Simulation summary

| formula | space group | case | method | electron-phonon mass enhancement parameter λ |
|---|---|---|---|---|
| Rh5B2 | C2/c | - | linear response in r2SCAN | 0.61 |
| Zr2SnC MAX phase | P63/mmc | - | linear response in r2SCAN | 0.36 |
| cubic Ni2Zn3Si (nickel zinc silicide) | #227 | - | linear response in r2SCAN | 0.28 |
| B27 titanium monosilicide | - | - | linear response in r2SCAN | 0.12 |
| cubic Pr12Ni6Ge (praseodymium nickel germanide) | #204 | - | linear response in r2SCAN | 1.16 |
| Li3Cd2In3 | Immm | - | linear response in r2SCAN | 0.49 |
| Ti4Al2ON | P-3m1 | - | linear response in r2SCAN | 0.46 |
| rhombohedral Sc3TiN4 (scandium titanium nitride) | #166 | spin-orbit: if heavy | linear response in r2SCAN | 0.366 |
| monoclinic Zr-Ni-Cu compound Zr2Ni6Cu | #12 | - | linear response in r2SCAN | 0.23 |
| NbO | Pm-3m | - | linear response in r2SCAN | 0.52 |
| trigonal As1 Sc3 Se2 | #164 | - | linear response in r2SCAN | 0.49 |
| rhombohedral ScTiN2 (scandium titanium nitride) | #166 | - | linear response in r2SCAN | 0.451 |
| rhombohedral TiNbC2 (titanium niobium carbide) | #166 | - | linear response in r2SCAN | 0.575 |
| orthorhombic BaRu2Ge2 (barium ruthenium germanide) | #70 | - | linear response in r2SCAN | 0.20 |